Simulation summary

At the r²SCAN+rVV10 level, a single O atom on GaN(0001) whose outermost Ga atoms carry NH$_2$ (75%) and NH$_3$ (25%) (surface coverage 0.95 /nm²) (remark: the slab has an unscreened polarization field) shows a shortest O_ads–N_surf bond distance of 1.41 Å and a shortest N-H···O hydrogen bond length, from surface H to acceptor O of 1.43 Å.